Computed values

| Compound | Space group | System | Theory | Remark | Result | experiment |
|---|---|---|---|---|---|---|
| Al4CuPt | I422 | Pt-site Ru (Ru(Pt)), 1 out of 4 | DFT (PBEsol) | - | lattice parameter a 6.069 Å; cell length c 4.938 Å; doped-site bond distance d_avg, averaged over the 10 nearest neighbours 2.543 Å; ΔV_atom/V_atom -0.538 % | - |
| Al3Ga2 | C2/m | Ga-site Zn (Zn(Ga)), 1 out of 12 | DFT (PBE) | - | lattice parameter a 9.418 Å; unit-cell edge length b 2.916 Å; cell length c 7.188 Å; doped-site bond distance d_avg, averaged over the 12 nearest neighbours 2.880 Å; ΔV_atom/V_atom -0.739 % | - |
| MgNa2C2O6 | R-3 | - | r2SCAN meta-GGA | - | lattice parameter a 4.923 Å; cell length c 16.17 Å | a = 4.942, c = 16.406 Å (eitelite) |
| AgBiS2 | R-3m | - | DFT (PBEsol) | - | lattice parameter a 4.127 Å; cell length c 22.71 Å; density 5.665 g/cc; mean NN distance 2.432 Å; minimum atomic pair distance r_min 2.308 Å | AgBiS2 (matildite, P-3m1): density 6.9 g/cm³ |
| PtCdF6 | R-3 | Pt-site Sn (Sn(Pt)), 1 out of 4 | DFT (PBE) | - | lattice parameter a 5.355 Å; cell length c 14.70 Å; doped-site bond distance d_avg, averaged over the 6 nearest neighbours 1.992 Å; ΔV_atom/V_atom 2.232 % | - |
| CoFeNbSi | F-43m | - | DFT (PBEsol) | - | lattice parameter a 5.811 Å; density 7.981 g/cc; mean NN distance 2.516 Å; minimum atomic pair distance r_min 2.516 Å | - |
| Si2CGe | P-4m2 | Al substituting for Si (next to 4 C), 6.25% Al | r2SCAN meta-GGA | - | lattice parameter a 3.471 Å; cell length c 10.04 Å; doped-site bond distance d_avg, averaged over the 4 nearest neighbours 2.088 Å; ΔV_atom/V_atom 0.319 % | - |
| Bi3SbTe6 | Cm | - | PBE+D3(BJ) | - | lattice parameter a 20.29 Å; unit-cell edge length b 4.357 Å; cell length c 7.553 Å; density 7.590 g/cc; mean NN distance 3.068 Å; interaxial angle β in the conventional cell 97.09 ° | - |
| AlGa3In2SbAs5 | Cm | In-site Ge (Ge(In)) (next to 2 As and 2 Sb), 1 out of 6 | DFT (PBEsol) | - | lattice parameter a 15.37 Å; unit-cell edge length b 4.137 Å; cell length c 9.908 Å; doped-site bond distance d_avg, averaged over the 4 nearest neighbours 2.541 Å; ΔV_atom/V_atom -0.675 % | - |
| VTaC2 | R-3m | Ta-site W (W(Ta)), 1 out of 7 | DFT (PBEsol) | - | lattice parameter a 3.045 Å; cell length c 14.71 Å; doped-site bond distance d_avg, averaged over the 6 nearest neighbours 2.172 Å; ΔV_atom/V_atom -0.526 % | - |
| SbAlSe3 | P3m1 | - | PBE+D3(BJ) | - | lattice parameter a 3.927 Å; cell length c 9.757 Å | - |
| SnPtSSe3 | Pm | - | rev-vdW-DF2 | - | lattice parameter a 6.519 Å; unit-cell edge length b 3.782 Å; cell length c 11.08 Å | - |
| MoHfLi2O6 | R3 | - | DFT (PBEsol) | - | lattice parameter a 5.147 Å; cell length c 13.77 Å | - |
| GeSb2SeTe3 | R3m | under -1.5% of biaxial strain in the (0001) plane (on the ordered crystal's own axes) | rVV10 | - | lattice parameter a 4.225 Å; cell length c 41.96 Å | - |
| HfGeO4 | Cmmm | - | DFT (PBE) | - | lattice parameter a 6.580 Å; unit-cell edge length b 6.716 Å; cell length c 3.077 Å; density 7.696 g/cc; mean NN distance 1.960 Å; average bond length from Hf to its 6 closest atoms 2.082 Å | - |
| CdHgTe2 | P-4m2 | Li substituting for Cd, 1 in 8 | r2SCAN meta-GGA | - | lattice parameter a 4.629 Å; cell length c 6.527 Å; doped-site bond distance d_avg, averaged over the 4 nearest neighbours 2.731 Å; ΔV_atom/V_atom -1.307 % | - |
| HgCdSTe | P3m1 | S-site As (As(S)) (next to 1 Cd and 3 Hg), 1 out of 8 | DFT (PBEsol) | - | lattice parameter a 4.354 Å; cell length c 14.46 Å; doped-site bond distance d_avg, averaged over the 4 nearest neighbours 2.557 Å; ΔV_atom/V_atom 0.312 % | - |
| Ga3As2Sb | P3m1 | Sb-site Te (Te(Sb)) (site 1 of 2), 1 out of 6 | r2SCAN meta-GGA | - | lattice parameter a 4.134 Å; cell length c 20.25 Å; doped-site bond distance d_avg, averaged over the 4 nearest neighbours 2.705 Å; ΔV_atom/V_atom 0.858 % | - |
| ZrOS | P213 | Cl substituting for O, 1 in 8 | DFT-LDA | - | lattice parameter a 5.708 Å; doped-site bond distance d_avg, averaged over the 3 nearest neighbours 2.427 Å; ΔV_atom/V_atom 4.857 % | - |
| AlGa3P3As | R3m | - | DFT (PBEsol) | - | lattice parameter a 3.888 Å; cell length c 38.12 Å; density 4.032 g/cc; mean NN distance 2.366 Å; minimum atomic pair distance r_min 2.349 Å | - |
| GaAlN2 | Pm | - | DFT (PBEsol) | - | lattice parameter a 7.455 Å; unit-cell edge length b 3.147 Å; cell length c 7.457 Å | - |
| β-carborundum | - | - | DFT (PBEsol) | - | lattice parameter a 4.364 Å; density 3.203 g/cc; mean NN distance 1.890 Å; d_min (non-H atoms only) 1.890 Å | a = 4.36 Å (3C, 300 K), density 3.2 g/cm³ (3C, 300 K) |
| HfS2 (hafnium disulphide) | - | 2D form | DFT-LDA | - | lattice parameter a 3.576 Å; mean NN distance 2.516 Å; vertical height h between the lowest and highest atoms 2.877 Å; average bond length from S to its 3 closest atoms 2.516 Å | - |
| KCuH3 | I4/mcm | - | r2SCAN meta-GGA | - | lattice parameter a 5.804 Å; cell length c 6.930 Å | - |
| Ti2GeO6 | C2 | - | DFT (PBEsol) | doubtful | lattice parameter a 9.242 Å; cell length c 5.949 Å; average bond length from Ge to its 4 closest atoms 1.750 Å | - |
| anti-CdCl2-type cesium monoxide | R-3m | O-site N (N(O)), 25% N-doped | DFT (PBEsol) | - | lattice parameter a 4.184 Å; doped-site bond distance d_avg, averaged over the 6 nearest neighbours 2.910 Å | - |
| ZrHf3O8 | Pmm2 | Hf-site In (In(Hf)) (site 2 of 2), 1 out of 6 | DFT (PBEsol) | - | lattice parameter a 3.591 Å; unit-cell edge length b 7.195 Å; cell length c 5.132 Å; doped-site bond distance d_avg, averaged over the 4 nearest neighbours 2.102 Å; ΔV_atom/V_atom 1.676 % | - |
| SnGe3SSe3 | Pm | - | r2SCAN+rVV10 | - | lattice parameter a 4.557 Å; unit-cell edge length b 3.832 Å; cell length c 10.94 Å | - |
| GaInPAs | C222 | P-site Ge (Ge(P)) (next to 4 In), (110) biaxial strain ε_∥ = -2.4% (ordered-cell indexing), 25% Ge | DFT (PBE) | - | lattice parameter a 5.696 Å; unit-cell edge length b 6.027 Å; cell length c 11.46 Å; doped-site bond distance d_avg, averaged over the 4 nearest neighbours 2.591 Å; ΔV_atom/V_atom 0.992 % | - |
| Al8NiCuMo2 | P4/mmm | Al-site Si (Si(Al)), 1 out of 16 | DFT (PBEsol) | - | lattice parameter a 6.088 Å; cell length c 5.502 Å; doped-site bond distance d_avg, averaged over the 10 nearest neighbours 2.769 Å; ΔV_atom/V_atom -0.863 % | - |
| MoRu5 | P-6m2 | Co substituting for Ru (site 3 of 3), 20% Co | DFT-LDA | - | lattice parameter a 2.673 Å; cell length c 12.57 Å; doped-site bond distance d_avg, averaged over the 12 nearest neighbours 2.587 Å; ΔV_atom/V_atom -3.324 % | - |
| CdMgCa2N2I2 | Cmm2 | - | DFT (PBEsol) | - | lattice parameter a 7.619 Å; unit-cell edge length b 7.970 Å; cell length c 6.687 Å | - |